Crystal, Symmetry, Case, Theory, Remark, Change in total magnetization of the cell upon insertion of one N atom [μB]
Ti2Ni3, Cmcm, interstitial nitrogen atom, r2SCAN, -, 0.00
Tm5PdGe2, Cmcm, interstitial nitrogen atom, revTPSS, 4f moments left out, 0.00